Crystal & Case & Theory & Remark & Quadrupole coupling C_Q of ⁶⁷Zn [MHz] & Field-gradient asymmetry η \\
\hline
a-InGaZnO$_4$ (low density, 5.53 g/cc) & Zn atom (bonded to 4 O at 1.88 to 2.02 Å), non-defective cell, melt-quench realization 6 & r2SCAN meta-GGA & such values missed their lab check; a learned potential made the glass & 25.2 & 0.56 \\